Calculated properties

Within harmonic transition-state theory on r²SCAN+rVV10//rev-vdW-DF2, SiH₃N(CH₃)₂* → N(CH₃)₂* + SiH₃* on Ni/Si-terminated NiSi(111) with 2.6 Si/nm² preadsorbed (simulation cell of 1.16 nm² in the surface plane) (remark: the same calculation in rev-vdW-DF2 missed its lab check on clean surfaces' barriers; may be too fast, as any rise to the separated fragments isn't counted) is found to have a decadic logarithm of the forward rate coefficient in s⁻¹ at 200 °C of 9.1, a decadic logarithm of the forward rate coefficient in s⁻¹ at 300 °C of 9.7, a decadic logarithm of the forward rate coefficient in s⁻¹ at 400 °C of 10.1 and a log10 of the reaction probability per gas-surface collision at 300 °C of -0.3.

the reaction Si2H6* → SiH3SiH2* + H* on Si-terminated hexagonal MoSi2(10-11) was studied in harmonic transition-state theory on r²SCAN+rVV10//rev-vdW-DF2 (remark: the same calculation in rev-vdW-DF2 missed its lab check on barriers; the saddle is mainly another motion than the bond's breaking), where its decadic logarithm of the forward rate coefficient in s⁻¹ at 200 °C equals 9.6, its decadic logarithm of the forward rate coefficient in s⁻¹ at 300 °C equals 10.0, its decadic logarithm of the forward rate coefficient in s⁻¹ at 400 °C equals 10.3 and its log10 of the reaction probability per gas-surface collision at 300 °C equals -2.0.

the reaction SiH3SiH2SiH2* → SiH3SiH2* + SiH2* on Ni-terminated δ-Ni2Si(100) (axes b < a < c) was studied in harmonic transition-state theory on rev-vdW-DF2 (remark: this method missed its lab check on barriers; an adsorbate has partly split; only an estimate, as no saddle converged), where its decadic logarithm of the forward rate coefficient in s⁻¹ at 200 °C equals 6.8, its decadic logarithm of the forward rate coefficient in s⁻¹ at 300 °C equals 8.0 and its decadic logarithm of the forward rate coefficient in s⁻¹ at 400 °C equals 8.8.

Within harmonic transition-state theory on r²SCAN+rVV10//rev-vdW-DF2, the reaction Ti(C6H6)* → Ti* + C6H6* on Si-terminated C54-TiSi2(111) (remark: the same calculation in rev-vdW-DF2 missed its lab check on barriers; only an estimate, as no saddle converged) is found to have a decadic logarithm of the forward rate coefficient in s⁻¹ at 200 °C of -2.9, a decadic logarithm of the forward rate coefficient in s⁻¹ at 300 °C of -0.1, a decadic logarithm of the forward rate coefficient in s⁻¹ at 400 °C of 2.0 and a base-10 logarithm of the per-site reverse rate constant in s⁻¹ at 300 °C and unit coverages of 11.7.

Within harmonic transition-state theory on optB88-vdW//rev-vdW-DF2, the reaction WO2F2* → WO2F* + F* on W(110) (remark: the same calculation in rev-vdW-DF2 missed its lab check on barriers) is found to have a decadic logarithm of the forward rate coefficient in s⁻¹ at 200 °C of 5.1, a decadic logarithm of the forward rate coefficient in s⁻¹ at 300 °C of 6.5, a decadic logarithm of the forward rate coefficient in s⁻¹ at 400 °C of 7.5, a base-10 logarithm of the per-site reverse rate constant in s⁻¹ at 300 °C and unit coverages of 4.8 and a log10 of the reaction probability per gas-surface collision at 300 °C of 0.0.

the reaction CCC* → C2* + C* on Al/Ni-terminated NiAl(110) was studied in harmonic transition-state theory on RPBE//rev-vdW-DF2, where its decadic logarithm of the forward rate coefficient in s⁻¹ at 200 °C equals 0.6, its decadic logarithm of the forward rate coefficient in s⁻¹ at 300 °C equals 2.8, its decadic logarithm of the forward rate coefficient in s⁻¹ at 400 °C equals 4.3 and its base-10 logarithm of the per-site reverse rate constant in s⁻¹ at 300 °C and unit coverages equals 0.2.

Within harmonic transition-state theory on rev-vdW-DF2, the dissociation of adsorbed MoI into adsorbed Mo and I on Mo(110) with 8.0 preadsorbed O atoms per nm² (simulation cell of 1.12 nm² in the surface plane) (remark: this method missed its lab check on clean surfaces' barriers; the layer rearranges into a higher form than its reference, and a lower one may exist; the barrier may be too high, as the path starts above the reactants' lowest state) is found to have a decadic logarithm of the forward rate coefficient in s⁻¹ at 200 °C of 2.6, a decadic logarithm of the forward rate coefficient in s⁻¹ at 300 °C of 4.3, a decadic logarithm of the forward rate coefficient in s⁻¹ at 400 °C of 5.6 and a base-10 logarithm of the per-site reverse rate constant in s⁻¹ at 300 °C and unit coverages of 7.3.

Within harmonic transition-state theory on rev-vdW-DF2, the reaction Ru(EtCp)(dmpd)* → Ru(cyclo[C(CHCH3)CHCHCHCH])(dmpd)* + H* on Ru(0001) precovered with 3.8 NH per nm² (1.59 nm² cell, dmpd: 2,4-dimethylpentadienyl) (remark: this method missed its lab check on clean surfaces' barriers; may be too fast, as any rise to the separated fragments isn't counted) is found to have a decadic logarithm of the forward rate coefficient in s⁻¹ at 200 °C of 8.1, a decadic logarithm of the forward rate coefficient in s⁻¹ at 300 °C of 9.0 and a decadic logarithm of the forward rate coefficient in s⁻¹ at 400 °C of 9.6.

*Al(C₂H₅)₃I + *ScI₂ → *Al(C₂H₅)₂I + *Sc(C₂H₅)I₂ on the mixed Al/Sc-terminated Al₃Sc(111) surface was studied in harmonic transition-state theory on rev-vdW-DF2 (remark: this method missed its lab check on barriers; the saddle is only one stage's, and another may be higher; DFT didn't follow the whole path), where its log10(kf/s⁻¹) at 200 °C, per site at unit coverages equals 8.4, its log10(kf/s⁻¹) at 300 °C, per site at unit coverages equals 9.1 and its log10(kf/s⁻¹) at 400 °C, per site at unit coverages equals 9.6.

Within harmonic transition-state theory on rev-vdW-DF2, the step in which adsorbed Al(C₂H₅)₃I and adsorbed TaI₄ react to give adsorbed Al(C₂H₅)₂I and adsorbed Ta(C₂H₅)I₄ on Al-terminated Al₃Ta(110) (remark: this method missed its lab check on barriers) is found to have a log10(kf/s⁻¹) at 200 °C, per site at unit coverages of -4.6, a log10(kf/s⁻¹) at 300 °C, per site at unit coverages of -1.8, a log10(kf/s⁻¹) at 400 °C, per site at unit coverages of 0.1 and a base-10 logarithm of the per-site reverse rate constant in s⁻¹ at 300 °C and unit coverages of 3.1.

dissociation of adsorbed CH₃CC into CH₂CC* and H* on Al-terminated θ-CuAl₂(001) was studied in harmonic transition-state theory on r²SCAN+rVV10//rev-vdW-DF2 (remark: the same calculation in rev-vdW-DF2 missed its lab check on barriers; the surface itself rearranges), where its decadic logarithm of the forward rate coefficient in s⁻¹ at 200 °C equals 2.2, its decadic logarithm of the forward rate coefficient in s⁻¹ at 300 °C equals 4.2, its decadic logarithm of the forward rate coefficient in s⁻¹ at 400 °C equals 5.6 and its base-10 logarithm of the per-site reverse rate constant in s⁻¹ at 300 °C and unit coverages equals 4.5.

Within harmonic transition-state theory on optB88-vdW//rev-vdW-DF2, the dissociation of Ir(acac)(CO)* into Ir(CO)* and acac* on the Ir(211) surface (acac: acetylacetonate) (remark: the same calculation in rev-vdW-DF2 missed its lab check on barriers; the barrier may be too low, as DFT didn't follow the whole path) is found to have a decadic logarithm of the forward rate coefficient in s⁻¹ at 200 °C of 10.9, a decadic logarithm of the forward rate coefficient in s⁻¹ at 300 °C of 11.5, a decadic logarithm of the forward rate coefficient in s⁻¹ at 400 °C of 12.0 and a base-10 logarithm of the per-site reverse rate constant in s⁻¹ at 300 °C and unit coverages of 7.4.

Within harmonic transition-state theory on rev-vdW-DF2, the reaction TiCp(NH)Cl* → Ti(HCl)CpN* on N/Ti-terminated TiN(100) (remark: this method missed its lab check on barriers; probably too high; only an estimate, as no saddle converged) is found to have a decadic logarithm of the forward rate coefficient in s⁻¹ at 200 °C of -51.3, a decadic logarithm of the forward rate coefficient in s⁻¹ at 300 °C of -39.4 and a decadic logarithm of the forward rate coefficient in s⁻¹ at 400 °C of -30.9.

Within harmonic transition-state theory on optB88-vdW//rev-vdW-DF2, the reaction Al(CH3)2Cl2* → Al(CH3)2Cl* + Cl* on Al-terminated Al3Ti(110) (remark: the same calculation in rev-vdW-DF2 missed its lab check on barriers; the saddle is mainly another motion than the bond's breaking) is found to have a decadic logarithm of the forward rate coefficient in s⁻¹ at 200 °C of 7.3, a decadic logarithm of the forward rate coefficient in s⁻¹ at 300 °C of 8.3 and a decadic logarithm of the forward rate coefficient in s⁻¹ at 400 °C of 8.9.

SiFI₂(ads) → SiFI(ads) + I(ads) on Si-terminated TaSi₂(101̄2) was studied in harmonic transition-state theory on r²SCAN+rVV10//rev-vdW-DF2 (remark: the same calculation in rev-vdW-DF2 missed its lab check on barriers), where its decadic logarithm of the forward rate coefficient in s⁻¹ at 200 °C equals 11.5, its decadic logarithm of the forward rate coefficient in s⁻¹ at 300 °C equals 11.7 and its decadic logarithm of the forward rate coefficient in s⁻¹ at 400 °C equals 11.9.

the reaction TiCpCl3* → Ti(cyclo[CCHCHCHCH])Cl3* + H* on Si-terminated TiSi(210) (axes b < c < a) was studied in harmonic transition-state theory on rev-vdW-DF2 (remark: this method missed its lab check on barriers; the barrier may be too low, as DFT didn't follow the whole path), where its decadic logarithm of the forward rate coefficient in s⁻¹ at 200 °C equals 2.3, its decadic logarithm of the forward rate coefficient in s⁻¹ at 300 °C equals 4.2, its decadic logarithm of the forward rate coefficient in s⁻¹ at 400 °C equals 5.5 and its log10 of the reaction probability per gas-surface collision at 300 °C equals 0.0.

the dissociation of adsorbed CH₃O into adsorbed CH₃ and O on the Co/Si-terminated CoSi(100) surface was studied in harmonic transition-state theory on optB88-vdW//rev-vdW-DF2 (remark: the same calculation in rev-vdW-DF2 missed its lab check on barriers), where its decadic logarithm of the forward rate coefficient in s⁻¹ at 200 °C equals -1.8, its decadic logarithm of the forward rate coefficient in s⁻¹ at 300 °C equals 0.8, its decadic logarithm of the forward rate coefficient in s⁻¹ at 400 °C equals 2.7 and its base-10 logarithm of the per-site reverse rate constant in s⁻¹ at 300 °C and unit coverages equals -3.2.

the decomposition of MoONCl₃* to MoOCl₃* + N* on the Mo/N-terminated (001) surface of β-Mo₂N was studied in harmonic transition-state theory on r²SCAN+rVV10//rev-vdW-DF2 (remark: the same calculation in rev-vdW-DF2 missed its lab check on barriers; the saddle has no imaginary mode on a rigid slab; the program warned about an electronic state), where its decadic logarithm of the forward rate coefficient in s⁻¹ at 200 °C equals -5.3, its decadic logarithm of the forward rate coefficient in s⁻¹ at 300 °C equals -2.2, its decadic logarithm of the forward rate coefficient in s⁻¹ at 400 °C equals 0.0 and its base-10 logarithm of the per-site reverse rate constant in s⁻¹ at 300 °C and unit coverages equals -14.7.

CH₃NH₂* → CH₃* + NH₂* on Si-terminated IrSi(011) (b < a < c) was studied in harmonic transition-state theory on optB88-vdW//rev-vdW-DF2 (remark: the same calculation in rev-vdW-DF2 missed its lab check on barriers), where its decadic logarithm of the forward rate coefficient in s⁻¹ at 200 °C equals -4.9, its decadic logarithm of the forward rate coefficient in s⁻¹ at 300 °C equals -1.7, its decadic logarithm of the forward rate coefficient in s⁻¹ at 400 °C equals 0.6, its base-10 logarithm of the per-site reverse rate constant in s⁻¹ at 300 °C and unit coverages equals -9.8 and its log10 of the reaction probability per gas-surface collision at 300 °C equals -5.8.

Within harmonic transition-state theory on optB88-vdW//rev-vdW-DF2, the reaction CuO(dmap)* → Cu(dmap)* + O* on Cu(111) (dmap: 1-dimethylamino-2-propoxide) (remark: the same calculation in rev-vdW-DF2 missed its lab check on barriers; the saddle has no imaginary mode on a rigid slab) is found to have a decadic logarithm of the forward rate coefficient in s⁻¹ at 200 °C of 9.6, a decadic logarithm of the forward rate coefficient in s⁻¹ at 300 °C of 10.1, a decadic logarithm of the forward rate coefficient in s⁻¹ at 400 °C of 10.4 and a base-10 logarithm of the per-site reverse rate constant in s⁻¹ at 300 °C and unit coverages of 11.8.

the reaction H2* + F* → HF* + H* on Si/Ti-terminated Ti5Si3(0001) was studied in harmonic transition-state theory on RPBE//rev-vdW-DF2 (remark: the program warned about an electronic state; its magnetic state may differ from rev-vdW-DF2's; a much lower path may exist), where its log10(kf/s⁻¹) at 200 °C, per site at unit coverages equals -13.9, its log10(kf/s⁻¹) at 300 °C, per site at unit coverages equals -9.3, its log10(kf/s⁻¹) at 400 °C, per site at unit coverages equals -6.1 and its base-10 logarithm of the per-site reverse rate constant in s⁻¹ at 300 °C and unit coverages equals -1.6.

Al(CH₃)₃I(ads) → Al(CH₃)₂I(ads) + CH₃(ads) on γ-TiAl(110) with Al termination was studied in harmonic transition-state theory on r²SCAN+rVV10//rev-vdW-DF2 (remark: the same calculation in rev-vdW-DF2 missed its lab check on barriers; only an estimate, as no saddle converged; the slab's lower magnetic state isn't used; a reactant or product has no intact minimum; further bonds break past the saddle), where its decadic logarithm of the forward rate coefficient in s⁻¹ at 200 °C equals 7.7, its decadic logarithm of the forward rate coefficient in s⁻¹ at 300 °C equals 8.7 and its decadic logarithm of the forward rate coefficient in s⁻¹ at 400 °C equals 9.3.

Within harmonic transition-state theory on optB88-vdW//rev-vdW-DF2, CH₃N(CH₂)CH₃* → CH₃N(CH)CH₃* + H* on Co(0001) (remark: the same calculation in rev-vdW-DF2 missed its lab check on barriers) is found to have a decadic logarithm of the forward rate coefficient in s⁻¹ at 200 °C of 7.9, a decadic logarithm of the forward rate coefficient in s⁻¹ at 300 °C of 8.8, a decadic logarithm of the forward rate coefficient in s⁻¹ at 400 °C of 9.5 and a base-10 logarithm of the per-site reverse rate constant in s⁻¹ at 300 °C and unit coverages of 7.9.

Within harmonic transition-state theory on r²SCAN+rVV10//rev-vdW-DF2, the reaction cyclo[C(C)CCHCHCH]* → CCHCHCHCC* on Rh(211) (remark: the same calculation in rev-vdW-DF2 missed its lab check on barriers; the slab's lower magnetic state isn't used) is found to have a decadic logarithm of the forward rate coefficient in s⁻¹ at 200 °C of 5.8, a decadic logarithm of the forward rate coefficient in s⁻¹ at 300 °C of 7.2, a decadic logarithm of the forward rate coefficient in s⁻¹ at 400 °C of 8.1 and a log₁₀ of the backward rate constant kb (s⁻¹) at 300 °C of 3.1.